Compound	System	Method	Remark	Kinematic minimum of the He ion energy for producing the threshold recoil [eV]	Kinematic minimum of the Ne ion energy for producing the threshold recoil [eV]	Kinematic minimum of the Ar ion energy for producing the threshold recoil [eV]	Kinematic minimum of the Kr ion energy for producing the threshold recoil [eV]	Kinematic minimum of the Xe ion energy for producing the threshold recoil [eV]	Minimum incident electron energy to transfer the threshold recoil energy [keV]
α-quartz SiO2(0001) with 9.7 geminal silanols per nm², then modified (added HF: 0.7 per nm²)	recoil ejection of F from the surface, kick along the outward normal to the F atom, which has 1 F-Si bond to the surface and lies 2.44 Å below the highest atom, 1.44 nm² cell at 0 K	r²SCAN molecular dynamics	not checked against measurements; from the kinematics of one elastic head-on hit from behind, so not a sputtering threshold	17.4	10.0	11.5	16.6	22.7	80.4
Si(100)-(2×1):H surface (one H per dimer atom) after substitution of F for H at 6.8 sites/nm²	recoil ejection of F from the surface, kick along the outward normal to the F atom, which has 1 F-Si bond to the surface and is outermost, 1.18 nm² cell at 0 K	r²SCAN molecular dynamics	this method missed its lab check on differences between elements' cohesive energies; from the kinematics of one elastic head-on hit from behind, so not a sputtering threshold	11.8	6.79	7.76	11.3	15.4	55.7
initially bare TiN(100), then modified (N replaced by O: 8.4 per nm²)	recoil ejection of Ti from the surface, kick along the outward normal to the Ti atom, which has 2 Ti-N and 3 Ti-O bonds to the surface and lies 0.36 Å below the highest atom, 0.71 nm² cell at 0 K	r²SCAN molecular dynamics	not checked against measurements; the free atom's calculated spin isn't the real one's; from the kinematics of one elastic head-on hit from behind, so not a sputtering threshold	23.2	7.91	6.65	7.13	8.42	128
Si0.5Ge0.5(100)-(2×1):H surface with one H bonded to each dimer atom	recoil ejection of H from the surface, kick along the outward normal to the H atom, which has 1 H-Ge bond to the surface and is outermost, 1.22 nm² cell at 0 K	r²SCAN molecular dynamics	not checked against measurements; from the kinematics of one elastic head-on hit from behind, so not a sputtering threshold	5.03	17.9	33.7	68.9	107	1.49